Simulation summary

Crystal  Symmetry  System  Method  Remark  Electron band mass [mₑ]  measured
Cs3ZnBr5  I4/mcm  -1.5% biaxial strain in the (001) plane  r2SCAN  -  0.41  -
La2BiAlO6  C2/m  -  PBEsol  -  1.19  -
Sn2SeTe  Pmn21  -  r2SCAN  -  0.21  -
Be2InN2Cl  P-6m2  -  MS2  -  0.29  -
Sn2AsPCl2  -  atomically thin sheet  PBEsol  -  0.11  -
WMoSe4  P-6m2  +1% biaxial strain in the (0001) plane  GLLB-SC  -  0.54  -
NaBiTi2O6  P4/mmm  -  WC  -  0.66  -
K6ZnSe4  P63mc  -  PBE  -  0.28  -
HfPtS4  P2/m  -  PBE+D3(BJ)  doubtful: the k-points may have missed a band edge, or a crossing of bands  0.41  -
WSeTe  P-6m2  +3% biaxial strain in the (0001) plane, other dimensions held  PBE+D3(BJ)  doubtful  0.44  -
SbPO5  C2/c  +1.2% shear strain between [010] and [100]  optB88-vdW  -  0.65  -
LaLuAl2O6  I-42m  +1% uniaxial strain along [110]  PBE  -  0.76  -
Ga4PAs3  I-42m  -1.5% biaxial strain in the (001) plane  PBE  -  0.04  GaP0.25As0.75 (alloy, F-43m): electron mass = 0.15 m_e (5.7e+18 carriers per cm³, 300 K, n-type, reflectivity and Faraday rotation)
Cs2ThF6  P-62m  -  PBEsol  -  0.98  -
ScInGa2O6  R3  R3 order with 50% unlike pairs  RPBE  -  0.30  -
8H-ZnS  P63mc  -  r2SCAN  -  0.20  ZnS (phase not stated): electron mass = 0.27 m_e
La2LuAlO6  P4/mmm  -  r2SCAN  -  0.64  -
V2Mo2O11  R-3m  -0.5% uniaxial strain along [0001]  PBE+D3(BJ)  -  0.65  -
HfZrO4  Pc  -1.5% biaxial strain in the (001) plane  PBE  -  1.67  -
MgGeO3  I4/mcm  at 7.5 GPa  LDA  -  0.33  -
Mg2SeSO8  Amm2  -  mBJ  -  0.91  -
MgPb3O4  P4mm  -  rev-vdW-DF2  -  0.46  -
Mg3Al2N4  C2/c  +1.2% uniaxial strain along [100]  PBE  -  0.26  -
Zn4SeTe3  P4mm  -  rev-vdW-DF2  -  0.26  -
CdZnF4  -  sheet  PBEsol+D3(BJ)  -  0.57  -
GeF2  Pnma  -  PBE  doubtful: it relaxed to a cell whose proportions differ from the given one's by over 8%  1.02  -
CaZn2P2  P-3m1  +1.5% biaxial strain in the (11-20) plane, other dimensions held  GLLB-SC  -  0.32  -
CdZnTe2  Cm  -1.5% biaxial strain in the (001) plane  r2SCAN  -  0.11  -
SiO2  P6222  -  PBEsol  -  0.52  SiO2 (amorphous): electron mass = 0.5 m_e (film, tunnelling effective mass, thermally grown thin oxide, Fowler-Nordheim tunnelling)
AlCdInO4  R3m  -  LDA  -  0.24  -
Ga3AlO6  Cm  at 4 GPa  PBE  -  0.27  -
HfSnO4  R-3m  -  vdW-DF  -  0.37  -